DFT results

* V₂Ag₄GaSi (R3̄m): DFT-PBE density of states within about 0.2 eV of the Fermi energy 0.927 states/eV per atom, spin polarization near EF 64.80 %, largest local spin magnetic moment μ_spin 2.120 μB
* Na₃Au₃Sb₂ (R3̄m): DFT-PBE (remark: doubtful) density of states within about 0.2 eV of the Fermi energy 0.052 states/eV per atom
* Ag₄Se₃ (R3̄m): RPBE density of states within about 0.2 eV of the Fermi energy 0.626 states/eV per atom
* molybdenum phosphide (MoP) (P6̄m2), uniaxially strained by +0.8% along [112̄0]: LDA+SOC density of states within about 0.2 eV of the Fermi energy 0.419 states/eV per atom, mean carrier speed at the Fermi energy 5.851 10⁵ m/s
* W₇Co (C2/m): DFT-r2SCAN (remark: not the ground state) density of states within about 0.2 eV of the Fermi energy 0.463 states/eV per atom, spin polarization near EF -5.28 %, largest local spin magnetic moment μ_spin 1.898 μB
* ordered Ta₀.₅Nb₀.₅C (P6̄m2): DFT-PBE (remark: doubtful) density of states within about 0.2 eV of the Fermi energy 0.209 states/eV per atom
* Si₇C (P4̄3m), (001) biaxial strain, ε∥ = -4.5%, ε⊥ = 0: DFT (LDA) density of states within about 0.2 eV of the Fermi energy 0.113 states/eV per atom, strain energy 62.33 meV/atom, average in-plane normal stress (+ tensile, − compressive) -14.21 GPa
* TiSeS (P3̄m1), uniaxially strained by +0.8% along [112̄0]: PBE+D3(BJ) density of states within about 0.2 eV of the Fermi energy 0.273 states/eV per atom, strain energy 0.438 meV/atom, σ_uniaxial (tensile > 0) 1.007 GPa
* IrPdNi₂Si₄ (Pm): LDA (VWN) density of states within about 0.2 eV of the Fermi energy 0.278 states/eV per atom
* AgCu₄Al₅ (C2/m), uniaxially strained by +2.4% along [010]: DFT-r2SCAN density of states within about 0.2 eV of the Fermi energy 0.200 states/eV per atom, strain energy 4.150 meV/atom, σ_uniaxial (tensile > 0) 4.007 GPa
* PbSnSe3 (R3m): LDA (VWN) density of states within about 0.2 eV of the Fermi energy 0.294 states/eV per atom
* Li₂RhGa (F4̄3m): DFT-PBE density of states within about 0.2 eV of the Fermi energy 0.333 states/eV per atom, mean carrier speed at the Fermi energy 7.718 10⁵ m/s
* CuSnO2 (P4mm), +1% biaxial strain in the (001) plane: DFT (LDA) density of states within about 0.2 eV of the Fermi energy 0.426 states/eV per atom, mean carrier speed at the Fermi energy 3.233 10⁵ m/s, strain energy 1.973 meV/atom, average in-plane normal stress (+ tensile, − compressive) 1.771 GPa
* MoNiCu (P3m1): DFT-PBEsol density of states within about 0.2 eV of the Fermi energy 1.135 states/eV per atom, mean carrier speed at the Fermi energy 3.700 10⁵ m/s
* AgCuIn₂ (Pmm2): DFT-r2SCAN density of states within about 0.2 eV of the Fermi energy 0.286 states/eV per atom, mean carrier speed at the Fermi energy 9.570 10⁵ m/s
* Co2PdPtCu4 (P4mm), +1.5% biaxial strain in the (001) plane: WC density of states within about 0.2 eV of the Fermi energy 0.771 states/eV per atom, spin polarization near EF -55.02 %, largest local spin magnetic moment μ_spin 1.903 μB